First-principles data

Task: estimate the r2SCAN result for ordered Hf1.5Zr0.5Ni (Cmcm).
Answer: plasma frequency 2.11 eV, √⟨v_F²⟩ 2.09 ×10⁵ m/s, product of resistivity and mean free path 25.3 ×10⁻¹⁶ Ω m², ħω_p,min 1.85 eV, Drude plasma energy (maximum over directions) 2.28 eV and ρλ along the most favorable axis 23.3 ×10⁻¹⁶ Ω m²

Q: What does r2SCAN give for Ba(BrO3)2 (C2/c)?
A: The electron effective mass at 7° from the c axis is 0.76 m_0, the conduction-band effective mass 7° off the bc-plane normal is 1.9 m_0 and the electron effective mass along the b axis is 22 m_0.

Q: What does r2SCAN give for CuMnSe2Tl (I-4m2)?
A: The maximum sphere-projected spin moment is 4.06 Bohr magnetons.

Task: estimate the HSE06 result for K2SrCu2Cl6 (C2/m).
Answer: computed bandgap 4.07 eV

Task: estimate the r2SCAN result for Co3Ir3Ni2 (C2/m).
Answer: Co-3d N(E_F) per eV per Co atom 1.19, Ni-3d N(E_F) per eV per Ni atom 0.99 and Ir-5d N(E_F) per eV per Ir atom 0.96

Q: What does r2SCAN give for Pt3SiY (P4mm)?
A: The main component V_zz of the EFG tensor at Y is 4.23 ×10²¹ V/m², the electric field gradient asymmetry η at the yttrium nucleus is 0.00, the main component V_zz of the EFG tensor at Si is -2.57 ×10²¹ V/m² and the electric field gradient asymmetry η at the silicon nucleus is 0.00.

Q: What does HSE06 give for CsPdRbSe2 (Imm2)?
A: The computed minimum vertical gap between the valence and conduction bands is 2.46 eV and the computed electronic band gap E_g with SOC included is 1.80 eV.

Q: What does r2SCAN give for AgBaMg2Zn (I4mm)?
A: The real part of the dielectric function at 633 nm is -8.4 and the imaginary part of the dielectric function at 633 nm is 12.

Q: What does HSE06 give for INbSe (R3m)?
A: The max abs(m) in Nb atomic spheres is 0.47 Bohr magnetons.

Task: estimate the r2SCAN+rVV10 shifted to the HSE06 gap result for BiBr6InSn (P-31c).
Answer: index of refraction at 589 nm for light polarized perpendicular to the c-axis 2.50 and refractive index along the c axis at 589 nm 2.63

Q: What does r2SCAN+rVV10 shifted to the HSE06 gap give for AgBr4HgLi (Imma)?
A: The RI (long-wavelength limit) is 2.12, the ε_inf is 4.48, the RI at 589 nm is 2.33, the static electronic birefringence is 0.042, the Δn at 589 nm is 0.105 and the direct-transition absorption onset at α = 1 × 10⁴ cm⁻¹ is 2.21 eV.

Task: estimate the r2SCAN+rVV10 shifted to the HSE06 gap result for GaSbSe5Sr2 (Cmc2_1).
Answer: refractive index along the a axis at 589 nm 3.46, refractive index along the b axis at 589 nm 3.14 and refractive index along the c axis at 589 nm 3.42

Q: What does r2SCAN+rVV10 give for C32H34N2O2S2 (P-1)?
A: The N quadrupolar coupling magnitude is 4.18 MHz, the highest ν_NQR(N) is 3.27 MHz, the main component V_zz of the EFG tensor at S is 19.0 ×10²¹ V/m², the electric field gradient asymmetry η at the sulfur nucleus is 0.89, the S quadrupolar coupling magnitude is 32.0 MHz and the highest ν_NQR(S) is 18.0 MHz.

Task: estimate the HSE06 result for AlAs2Cs2Rb (Ibam).
Answer: computed bandgap 1.23 eV

Task: estimate the r2SCAN result for CaVOS2 (C2/m).
Answer: average QTAIM atomic volume of Ca 12.1 Å3, average QTAIM atomic volume of V 8.7 Å3, average QTAIM atomic volume of O 13.1 Å3 and average QTAIM atomic volume of S 23.5 Å3

Task: estimate the r2SCAN result for Ti3TaZn (C2/m).
Answer: worst-axis ρ_0λ 32.3 ×10⁻¹⁶ Ω m²